DFT-PBEsol gives orthorhombic Cs₄Cu₃Ag [Pmm2] (+1% biaxial strain in the (001) plane) an energy relative to the unstrained cell of 0.483 meV/atom and a mean in-plane stress, positive in tension of 0.202 GPa.
rVV10 predicts that monoclinic SOBr₂ [P2₁/m] has a bulk modulus of 12 GPa.
SevenNet-l3i5 (machine-learned potential) predicts that CaTa2O6 [P4/mmm] has a formation energy of -2.97 eV/atom.
DFT-PBEsol gives cubic La₃CoSn [Pm3̄m] (-0.8% biaxial strain in the (111) plane) (remark: without LO-TO splitting) a highest zone-center phonon of 139 cm-1.